DFT results

We ran optB88-vdW//rev-vdW-DF2 on the dissociation of Al(N(CH3)2)2F* into Al(N(CH3)2)2* and F* on Al/Rh-terminated RhAl(110) (remark: this method puts whole depositions too far uphill) and found that its reaction energy with each species adsorbed separately is 0.87 eV.

We ran optB88-vdW//rev-vdW-DF2 on the loss of CH3* from Al(CH3)* to leave Al* on the W(110) facet (remark: this method puts whole depositions too far uphill) and found that its reaction energy with each species adsorbed separately is 0.06 eV.

When cyclo[C(C(CH)(CH3))CHCHC(CH3)(O)CHCH](ads) + O(ads) → cyclo[C(C(CH)(CH3))CCHC(CH3)(O)CHCH](ads) + OH(ads) on Ru(10-11) is calculated with r2SCAN+rVV10//rev-vdW-DF2 (remark: not checked against measurements), the reaction energy with each species adsorbed separately is 0.11 eV.

We ran optB88-vdW//rev-vdW-DF2 on the reaction AlH(iPr-amd)* → Al(iPr-amd)* + H* on Al/Co-terminated CoAl(110) (iPr-amd: N,N'-diisopropylacetamidinate) (remark: this method puts whole depositions too far uphill) and found that its reaction energy with each species adsorbed separately is -0.01 eV.

When the bond-breaking step that turns adsorbed CH3CCH2 into adsorbed CH2CCH2 plus hydrogen adatom on Al/Ir-terminated IrAl(110) is calculated with rev-vdW-DF2 (remark: not checked against measurements), the reaction energy with each species adsorbed separately is -0.03 eV.

We ran rev-vdW-DF2 on the reaction cyclo[CH2CH2CHCHCH]* → CpH* + H* on Si-terminated HfSi(210) (axes b < c < a) (remark: not checked against measurements) and found that its reaction energy with each species adsorbed separately is 0.02 eV.

When the reaction Al-N + H2O → Al-OH + H-N of one molecule with one Al-N bond in amorphous Al3O3N (lowest found in a search over such bonds) is calculated with rev-vdW-DF2 on r2SCAN+rVV10 geometries (remark: the same calculation in r2SCAN+rVV10 missed its lab check on reaction energies; a learned potential made the glass; the search is unsure in glasses with a metal; the attacked bond doesn't fully break), the energy of the product minus that of the free molecule plus the empty glass is -0.99 eV.

We ran rev-vdW-DF2//r2SCAN+rVV10 on the reaction O-H* + Ru(tmm)(CO)3 → O-Ru(CO)3(tmm·H)* (Ru(tmm)(CO)3 = tricarbonyl(trimethylenemethane)ruthenium) on amorphous Al2O3 with 7.2 OH/nm² (simulation cell cross-section 1.11 nm²) (remark: not checked against measurements; one patch of a glass that a learned potential made; the slab has a lower form) and found that its reaction energy to the adsorbed products, relative to the separated reactants is -0.29 eV.

We ran rev-vdW-DF2//r2SCAN+rVV10 on the reaction butanal → C4H8O(H)* (in which the surface's Si-H bond parts, with what it took from the surface in brackets) on dimerized Si(100)-(2×1) surface saturated with one H atom per dimer atom (simulation cell cross-section 1.18 nm²) (remark: not checked against measurements) and found that its reaction energy from the separated reactants to the adsorbed products, with the surface annealed is -1.77 eV.

We ran RPBE//rev-vdW-DF2 on bond scission in adsorbed TiF2 yielding TiF* + F* on the Si/Ti-terminated (131) plane of the C54 polymorph of TiSi2 (Miller indices for a < b < c) (remark: this method puts whole depositions too far uphill) and found that its reaction energy with each species adsorbed separately is 0.85 eV.

When the reaction Si(CH3)(N(CH3)2)* → N(CH3)2* + SiCH3* on Mo(110) is calculated with r2SCAN+rVV10//rev-vdW-DF2 (remark: not checked against measurements), the reaction energy with each species adsorbed separately is -0.62 eV.

When the reaction AlH(CH3)Cl* → Al(CH3)Cl* + H* on Al/Sc-terminated Al3Sc(111) is calculated with rev-vdW-DF2 (remark: this method puts whole depositions too far uphill), the reaction energy with each species adsorbed separately is -0.40 eV.

We ran rev-vdW-DF2 on the reaction tmeda* → CH3N(CH3)CH2CHN(CH3)CH3* + H* on Co(0001) (tmeda: tetramethylethylenediamine) (remark: not checked against measurements) and found that its reaction energy with each species adsorbed separately is -0.25 eV.

When cyclo[C(CH2CH3)(SiCl3)CHCHCHCH]* dissociation to (EtCp)* and SiCl3* over Si-terminated IrSi(011) (indexed with b < a < c) is calculated with RPBE//rev-vdW-DF2 (remark: not checked against measurements), the reaction energy with each species adsorbed separately is -0.91 eV.

When the elementary step AlHF* + * → AlH* + F* on RuAl(100) with Al termination is calculated with rev-vdW-DF2 (remark: this method puts whole depositions too far uphill), the reaction energy with each species adsorbed separately is 0.29 eV.

We ran optB88-vdW//rev-vdW-DF2 on SiClN(CH3)2(ads) → SiN(CH3)2(ads) + Cl(ads) on Si-terminated RhSi(011) (MnP type, axes b < a < c) (remark: not checked against measurements) and found that its reaction energy with each species adsorbed separately is 0.30 eV.

We ran RPBE//rev-vdW-DF2 on decomposition of adsorbed CH3NH to adsorbed CH3 and adsorbed NH on Si/Ti-terminated Ti5Si3(0001) (remark: not checked against measurements; its magnetic state may differ from rev-vdW-DF2's; the program warned about an electronic state) and found that its reaction energy with each species adsorbed separately is -1.76 eV.

We ran rev-vdW-DF2 on r2SCAN+rVV10 geometries on the reaction Si-O + HF → Si-F + H-O of one molecule with one Si-O bond in SiO2 in non-crystalline form (lowest of all such bonds tested) (remark: the same calculation in r2SCAN+rVV10 missed its lab check on reaction energies; a learned potential made the glass) and found that its energy of the product minus that of the free molecule plus the empty glass is -0.98 eV.

When SiHCl3* dissociation to SiHCl2* and Cl* on the Ni/Si-terminated NiSi(111) surface with 2.6 preadsorbed Si atoms per nm² (cell cross-section 1.16 nm^2) is calculated with rev-vdW-DF2 (remark: not checked against measurements), the reaction energy with each species adsorbed separately is -0.75 eV.

When the elementary step CH2CHCHC* + * → CHCHCHC* + H* on CoSi2(111) with Si termination is calculated with RPBE//rev-vdW-DF2 (remark: not checked against measurements), the reaction energy with each species adsorbed separately is 0.01 eV.

We ran RPBE//rev-vdW-DF2 on PH* dissociation to H* and P* on δ-Ni2Si(100) with Ni termination (indexed with b < a < c) (remark: not checked against measurements; the surface itself rearranges) and found that its reaction energy with each species adsorbed separately is -0.53 eV.

We ran rev-vdW-DF2//r2SCAN+rVV10 on the reaction C (adatom) + Ge (top layer) → C (top layer) + Ge (adatom) (an adatom's exchange into the top layer) on clean Ge(001)-2x1 (periodic surface cell, 2.56 nm²) (remark: not checked against measurements) and found that its energy of reaction is -0.86 eV.

We ran rev-vdW-DF2 on the elementary step Al(C2H5)Cl* + * → Al(C2H5)* + Cl* on Al3Ti(110) with Al termination (remark: this method puts whole depositions too far uphill) and found that its reaction energy with each species adsorbed separately is 0.27 eV.

When the reaction IrF6* + BH2* → IrF5* + BH2F* on Ir(211) is calculated with rev-vdW-DF2 (remark: this method puts whole depositions too far uphill; a bond is so stretched that an adsorbate may be little more than its pieces), the reaction energy with each species adsorbed separately is -1.50 eV.

When the etch step *Ti + *Cl → TiCl(g) (the Ti is an adatom, and takes Cl from the terrace) on Cl-covered Ti(0001) (0.8 Cl atoms per nm² on the terrace) (1.19 nm^2 surface supercell) is calculated with rev-vdW-DF2//r2SCAN+rVV10 (remark: not checked against measurements; its electronic state is in doubt; r2SCAN+rVV10's magnetism here may be an artefact; the open-shell product is less sure), the net reaction energy after product desorption is 4.94 eV and the energy to desorb the gaseous product is 4.86 eV.

When the reaction Mo(MeCp)(CO)2(NO) → Mo(MeCp)(CO)(NO)* + CO (Mo(MeCp)(CO)2(NO) = dicarbonyl(methylcyclopentadienyl)(nitrosyl)molybdenum) at a full inhibitor layer of acetylacetone (enol) (bound by Hacac + NH2* → C5H7O2* + NH3; 3.4 per nm²), less one molecule per cell, on amorphous Si3N4 film surface with NH2 and NH site densities of 4.3 and 4.3 nm⁻², respectively (simulation cell cross-section 1.16 nm²) is calculated with HSE06-D3(BJ)//r2SCAN+rVV10 (remark: not checked against measurements; its edge-sharing tetrahedra may be unusually reactive; one patch of a glass that a learned potential made; the slab has a lower form), the reaction energy to the adsorbed products, relative to the separated reactants is 1.13 eV and the reaction energy including product desorption, relative to the separated reactants is 1.35 eV.

When the reaction Mo(NH)Cl2* → Mo(NH)Cl* + Cl* on Mo/N-terminated β-Mo2N(001) is calculated with optB88-vdW//rev-vdW-DF2 (remark: this method puts whole depositions too far uphill), the reaction energy with each species adsorbed separately is -0.37 eV.

We ran optB88-vdW//r2SCAN+rVV10 on the reaction [C5H7O2]* + Ta(NMe2)5 → NMe2* + [C5H7O2]Ta(NMe2)4* (Ta(NMe2)5 = pentakis(dimethylamido)tantalum) at a full inhibitor layer of acetylacetone (enol) (bound by Hacac → C5H7O2* + ½ H2; 2.7 per nm²) on bare Cu(111) (1.48 nm² cell) (remark: not checked against measurements; a product has no bond to the surface, and might desorb) and found that its reaction energy to the adsorbed products, relative to the separated reactants is -1.48 eV.

When the reaction HCO* → CO* + H* on Al-terminated γ-TiAl(110) is calculated with optB88-vdW//rev-vdW-DF2 (remark: not checked against measurements), the reaction energy with each species adsorbed separately is -0.10 eV.

We ran RPBE//rev-vdW-DF2 on the reaction SiH3N(C(CH3)(NCH(CH3)2))(CH(CH3)2)* → SiH2N(C(CH3)(NCH(CH3)2))(CH(CH3)2)* + H* on Si-terminated NiSi2(111) (remark: not checked against measurements) and found that its reaction energy with each species adsorbed separately is -0.61 eV.

We ran RPBE//rev-vdW-DF2 on the elementary step *CH3C(O)CHC(CH2)O → *CH3C(O)CHCCH2 + *O over Sc/Si-terminated ScSi(010) (lattice parameters ordered c < a < b) (remark: not checked against measurements; the program warned about an electronic state) and found that its reaction energy with each species adsorbed separately is -0.14 eV.

We ran optB88-vdW//rev-vdW-DF2 on the reaction SiH2Cl* → SiHCl* + H* on Si-terminated ZrSi2(021) (axes c < a < b) (remark: not checked against measurements) and found that its reaction energy with each species adsorbed separately is -0.22 eV.